Simulation summary

With r²SCAN+rVV10, we obtain for the reaction Ru(C6H6)(chd) → C12H13Ru* + H* (by C-H scission; Ru(C6H6)(chd) = (benzene)(1,3-cyclohexadiene)ruthenium) on clean W(110) (1.13 nm² cell) a Bader charge of the reacting W atom at the transition state of 0.49 e, a Bader charge of the reacting C atom at the transition state of -0.41 e and a Bader charge of the reacting H atom at the transition state of -0.19 e.